First-principles data

| compound | space group | case | functional | remark | result |
|---|---|---|---|---|---|
| aqueous-phase hydrolysis of the Si-Ge linkage by water in the Si(GeH3)3-GeH3 cluster representing SiGe | - | 3 further explicit waters, in pure water, direct path with no adduct | r²SCAN-D4/SMD//B3LYP-D4 | this method missed its lab check | Gibbs free energy of the reactant complex relative to the separated reactants at 25 °C 20.2 kJ mol⁻¹; ΔG(separated reactants → intermediate) at 25 °C, with the bond cleaved and a new substituent on the central atom 105.4 kJ mol⁻¹; ΔG(separated reactants → TS2) at 25 °C with 2 H transfers in TS2 96.6 kJ mol⁻¹; ΔGPC relative to isolated reactants (T = 25 °C) -8.5 kJ mol⁻¹ |
| InGaZnO4 | P2/m | N on O's site next to Sn on Ga's site, Ga and Zn ordered in rows, charge 0, on the O site with 2 Ga at 1.88 to 2.15 Å and 2 Zn at 1.97 Å, atom: Sn with 4 O at 1.99 to 2.05 Å and 1 N at 2.06 Å, part of the defect | PBEsol ΔSCF on r²SCAN geometries | such values missed their lab check, which had only other elements | ΔEB(Sn 3d) relative to Sn_Ga (q = +1) -0.93 eV |
| c-Si | - | substitutional B paired with substitutional S (BSi–SSi), charge +1, C3v symmetry, local vibrational mode: the only one, 2-fold degenerate | r²SCAN | - | kinetic energy distribution (KED) fraction for the B atom in the defect 0.78; fraction of the mode's kinetic energy on a Si atom 2.04 Å from the defect's B atom (largest fraction among 3 such atoms) 0.07; kinetic energy fraction of the mode localized on the 2nd largest contributor of the 3 Si neighbors at 2.04 Å from the defect B 0.07; 3rd largest fractional contribution to the mode kinetic energy among the 3 Si neighbors 2.04 Å away from the B of the defect 0.07 |
| N interstitial in an electrode/dielectric/electrode stack of (001)-oriented monoclinic HfO2 between TaN(001) | - | 2.2 Å from the electrode's outer plane at interface 1, 7.5×10¹³ per cm² | HSE06 | one site in one model; includes another atom's leaving its site | electrons donated by the defect to the electrode (Bader) -0.17; Bader charge of the N atom -1.71 e |
| Ge | Fd-3m | interstitial Frank partial, Burgers vector 1/3⟨111⟩, line along ⟨110⟩, fault plane (111), core structure: 5/7 ring, with every atom fourfold, dipole array with cores 20 Å apart | dielectric-dependent r²SCAN hybrid on r²SCAN geometries | not checked against measurements; the cell has little or no gap, so it may not be converged; an electronic state is unsure | E_core + Eel + ESF per unit length of dislocation 0.973 eV/Å |
| Pd2Zr | I4/mmm | r2SCAN structure | PBEsol + Boltzmann transport with a constant relaxation time | the same calculation in r2SCAN missed its lab check on Hall coefficients for a constant mean free path; the lattice has imaginary phonons at 295 K in one or more functionals; the mean Hall coefficient's sign depends on the scattering that is assumed; so anisotropic that a polycrystal's value can lie far from the mean | 295 K ordinary Hall coeff. (low field, B along a, − for electrons, + for holes) -2.25 ×10⁻¹⁰ m³/C; ordinary Hall coefficient R0 in the low-field limit (T = 295 K, H ∥ c, negative for electrons) 0.456 ×10⁻¹⁰ m³/C; direction-averaged ordinary low-field Hall coefficient RH at 295 K (negative for electrons) -1.35 ×10⁻¹⁰ m³/C |
| free-standing θ-Al2O3(100) slab (C2/m) with 2 cation layers | - | indexed on a 11.8 × 2.9 × 5.6 Å cell, bare | r²SCAN+rVV10 | not checked against measurements | surface energy (mean of both faces) 0.94 J/m2; energy relative to the bulk α (corundum, R-3c) phase 552.0 meV per cation; energy of the crystal that it was cut from relative to the bulk α (corundum, R-3c) phase 76.9 meV per cation; magnitude of the vacuum potential step across the slab 0.01 eV |
| gas-phase reaction Al(Me-amd)Cl2 → Al(CH3)Cl2 + CH3NCNCH3 | - | Me-amd: N,N'-dimethylacetamidinate | r²SCAN-D4//PBE0-D3(BJ) | the same calculation in ωB97M-V missed its lab check on main-group barriers; the saddle lies below the separated products; a bond opens before this saddle, over an unknown barrier | activation enthalpy of an individual reaction step at 298 K 233.5 kJ mol⁻¹ |
| monoclinic HfO2 | P21/c | interstitial Ag, net spin 0 μB at charge +3 and 1 μB at charge +2 | r²SCAN | the host also self-traps holes; such barriers missed their lab check, and real ones can be far lower | ΔEb for hole capture, q = +2 (classical, from potential energy curves along the configuration coordinate) 0.04 eV; Marcus barrier height for hole trapping at the defect with charge +2 0.04 eV |
| Pt | Fm-3m | H interstitial defect (H_i), most stable site, H taken from H2 gas | r²SCAN+rVV10 on rescaled r²SCAN geometries | run without spin, though r2SCAN would give the crystal moments | solution energy without ZPE correction 0.53 eV; dissolution energy with r2SCAN zero-point correction 0.57 eV |
| free-standing β-Ga2O3 (100) slab (C2/m phase) with 6 cation layers | - | indexed on a 12.2 × 3.0 × 5.8 Å cell, 2×1 cell, with 4 H2O taken up on each face per 35 Å² cell | r²SCAN+rVV10 | the same calculation in HSE06 missed its lab check; some molecules are loosely bound and turn easily; sensitive to the arrangement of H; the k-mesh can miss a band edge | ionisation energy I from bulk Ev (mean of top and bottom faces) 6.72 eV |
| pristine TiN(100) | - | ordered monolayer of the alkyne C14H26 (R-C≡CH → RCC* + ½ H2, R = dodecyl), 3.2 molecules per nm², 2 per cell | r²SCAN+rVV10 on rev-vdW-DF2 geometries | not checked against measurements | reaction energy per molecule relative to the uncoated surface and gas-phase molecules (negative = favorable) -1.51 eV; surface work function prior to functionalisation 2.79 eV |
| 2H-MoS2 | P63/mmc | C substituting for S paired with C substituting for S (CS–CS), 2H polytype, at the measured lattice, charge -2, atom: S with 3 Mo at 2.39 to 2.42 Å, 3.2 Å from the defect | PBEsol ΔSCF on r²SCAN geometries | such values missed their lab check, which had only other elements | ΔBE(S 2p) vs. defect-free bulk -0.90 eV |
| an adlayer of NO on Si-terminated Mo5Si3(110) | - | 1.01 nm² cell | rev-vdW-DF2 | - | eΦ at an adsorbate coverage of 6.0 per nm² 6.45 eV; layer-averaged Bader charge of the adsorbates at a surface density of 6.0 nm⁻² -1.22 e |
| [TiO(C4H6O6)(H2O)4]2+ (solvent: water) | - | octahedral, singlet, ligand bound by 1 carboxyl O, protonated at alcohol O ×2 and carboxyl O ×2; ligand, in any protonation state: L-tartrate | B3LYP-D4/C-PCM with 12 explicit outer waters | - | Ti–O(ligand carboxyl) bond distance (mean) 2.323 Å; average titanium–oxo bond length 1.634 Å; Ti–water bond distance (avg.) 2.056 Å; hydrogen-bond number NHB (donor: solute, acceptor: outer waters) 8; number of hydrogen bonds donated to the solute by outer-shell water molecules 4 |
| otherwise H-covered Si(110) | - | reaction SiH3CH3(g) → SiH2CH3* + H* (dissociative adsorption) at two bonded surface atoms (bare Ge and bare Ge), 1.25 nm² cell | transition-state theory on rev-vdW-DF2//r²SCAN+rVV10 | r2SCAN+rVV10 missed its lab check on barriers | log10 of the rate constant in s⁻¹ from the adsorbed state at 800 °C 8.3; log10 of the rate constant in s⁻¹ from the adsorbed state at 1000 °C 8.9 |
| reaction cyclo[CH2CH2CHCHCH]* → CpH* + H* on Al-terminated γ-TiAl(110) | - | - | RPBE//rev-vdW-DF2 | - | activation energy from the adsorbed reactant 1.08 eV |
| aqueous [Cu(C2O4)(H2O)4] | - | octahedral, doublet, ligand bound by 2 carboxyl O; ligand, in any protonation state: oxalate | ωB97M-V/SMD//B3LYP-D4 with no outer waters | - | IAO charge on Cu 1.42 e; intrinsic atomic orbital charge on the oxalate ligand -1.68 e; IAO group charge averaged over the water ligands 0.06 e; maximum hydrogen IAO charge 0.439 e; unpaired spin population on the Cu atom 0.76 |
| a-TiO2 with a surface OH coverage of 4.1 per nm² | - | reaction [C5H5N]H* + HfCl4 → [C5H5N]HfCl3* + HCl at a full inhibitor layer of pyridine (bound by pyridine + H* → C5H6N*; 1.4 per nm²), 1.46 nm² cell | r²SCAN+rVV10 | an unconfirmed saddle; one patch of a glass that a learned potential made; the reference layer relaxed to a lower form | r‡(H–Cl) for the reacting atoms 1.40 Å; r‡(Hf–N) for the reacting atoms 2.56 Å; r‡(N–H) for the reacting atoms 1.61 Å; r‡(Hf–Cl) for the reacting atoms 2.77 Å |
| Si–Ge bond cleavage in Si(SiH3)2(OH)-GeH3 (a cluster model of SiGe) by F⁻ in aqueous solution | - | 3 further explicit waters, etchant at 1 mol/L, associative path | r²SCAN-D4/SMD//B3LYP-D4 | this method missed its lab check; rough, as its top isn't a saddle; a lower path may exist; ωB97M-V's barriers for Ge and SiGe are far above those from measured etch rates | Gibbs energy of activation at 25 °C taken as the largest increase from the reactants or any preceding minimum 62.0 kJ mol⁻¹; log10(k_Eyring/s⁻¹) per bond at 25 °C with 1 mol/L etchant 1.9 |
| a-InGaO (In:Ga = 1:2) | - | Ga atom (with a share of the trapped electrons; neighbours O at 1.86, 1.96, 2.01 and 2.14 Å; nearest metal In at 2.91 Å; 1.93 Å from the defect) at an O vacancy (charge 0; the missing O was bonded to 1 In and 3 Ga; nearest metals In at 1.8 Å, Ga at 1.9 Å, Ga at 2.3 Å, Ga at 2.3 Å and Ga at 3.2 Å) | HSE06 on r²SCAN geometries | such values missed their lab check; a learned potential made the glass | NQCC C_Q for Ga-71 -18.3 MHz; quadrupolar asymmetry 0.68 |
| an O vacancy with added N near the interface of amorphous HfO2 on amorphous In3GaZn2O8 | - | 0.1 Å into the amorphous HfO2 from interface 1 | HSE06 | one site in one model; this method missed its lab check | A_iso(14N) of the atom with the highest spin population, q = +2 33.6 MHz |
| dissociation of aqueous [Al(H3SiO4)(H2O)5]²⁺ into [Al(H3SiO4)(OH)(H2O)4]⁺ and H⁺ | - | ligand, in any protonation state: silicate | PBE0-D3(BJ)/SMD//B3LYP-D4 with 12 explicit outer waters | the same calculation in ωB97M-V/SMD missed its lab check; the method's mean absolute error on like measurements is 2.2 log units | −log Ka at 25 °C 3.1 |
| B-Nb2O5 | - | Al interstitial defect (Al_i) | DD-RSH-CAM | a lower state may be missing; this method missed its lab check on levels | spectral width of the emission at T = 300 K (h⁺ capture, initial q = +2) 0.74 eV |
| isolated Ni⁰–Zr⁰ atom pair | - | lowest electronic state found, classical scattering by the repulsive part of the potential, by centre-of-mass energy | scalar-relativistic ωB97M-V | not checked against measurements | transport cross section at 100 eV 3.66 Å²; transport cross section at 300 eV 2.36 Å²; transport cross section at 1000 eV 1.36 Å²; transport cross section at 3000 eV 0.722 Å² |
| gas-phase reaction GaH2(vinyl) → GaH3 + C2H2 | - | - | transition-state theory on r²SCAN-D4//PBE0-D3(BJ) | not checked against measurements | decadic logarithm of k∞ in s⁻¹ at a temperature of 200 °C -8.3; decadic logarithm of k∞ in s⁻¹ at a temperature of 300 °C -4.5; decadic logarithm of k∞ in s⁻¹ at a temperature of 400 °C -1.9 |
| elementary step star-C4(ads) → CCC(ads) + C(ads) on Mo(321) | - | star-C4: three bare carbon atoms around a fourth | r²SCAN+rVV10//rev-vdW-DF2 | the same calculation in rev-vdW-DF2 missed its lab check | activation energy from the adsorbed reactant 0.29 eV |
| β-Ga2O3 (C2/m) with Al on 8.33% of the Ga sites (3.2×10²¹ cm⁻³) | - | periodic array of neutral dopants, site beside 6 O, at the undoped r2SCAN lattice, site symmetry m, no spin-orbit coupling | LAK on r²SCAN geometries | not checked against measurements; another form is close in energy, and other methods may prefer it | ΔEV on doping (host-core aligned) 0.043 eV; spectral weight PKm(k) of the valence band edge state 98 %; aluminum character of the valence band edge 0.1 %; ΔEC on doping (host-core aligned) 0.088 eV; retained spectral weight at the conduction band minimum (CBM) 99 %; Al-projected weight of the conduction-band edge 2.1 % |
| interstitial H at the Σ7 (321)[-111] symmetric tilt grain boundary in CsCl-type NiAl | - | 3.26 solute atoms per nm² | r²SCAN + Landauer transport | this method missed its lab check on pure metals' clean boundaries; may not be converged | solute contribution to the specific grain boundary resistance -0.113 fΩ m²; RA 0.627 fΩ m²; R̄ 39.6 %; G/A (Landauer) 0.6319 ×10¹⁵ S/m² |
| gas-phase reaction Zr(NMe2)2(OH)2 → Zr(NMe2)(OH)2 + NMe2 | - | - | r²SCAN-D4//PBE0-D3(BJ) | not checked against measurements | bond strength as the dissociation enthalpy at T = 298 K 327.4 kJ mol⁻¹ |
| AlRh | Pm-3m | unsupported 0.63-nm-thick nanosheet with (110) faces, made, 3 atomic layers, with 8 H atoms/nm² adsorbed in an ordered layer on the top face | r²SCAN | not checked against measurements | hydrogen adsorption energy ΔE_ads per adatom (referenced to ½ H2, negative if favorable, without zero-point correction) -0.47 eV |
| SiClCH2CHCH2* ⟶ SiCH2CHCH2* + Cl* at the Ni-terminated (100) facet of δ-phase Ni2Si (lattice constants b < a < c) | - | - | harmonic transition-state theory on r²SCAN+rVV10//rev-vdW-DF2 | the same calculation in rev-vdW-DF2 missed its lab check on barriers | log10 k_fwd (s⁻¹) at 200 °C 9.5; log10 k_fwd (s⁻¹) at 300 °C 10.1; log10 k_fwd (s⁻¹) at 400 °C 10.5; log10 of the reverse reaction rate per site in s⁻¹ at unit coverages and 300 °C 7.5 |